{"formula": "Au1 Pd4 Sn1", "sg": "#12", "case": "-1.5% uniaxial strain along [001]", "xc": "r2SCAN+SOC", "density of states N(E) averaged over approximately EF ± 0.2 eV [states/eV per atom]": 0.395, "energy difference ΔE with respect to the unstrained lattice [meV atom⁻¹]": 1.253, "uniaxial stress (+ tensile, − compressive) [GPa]": -1.765}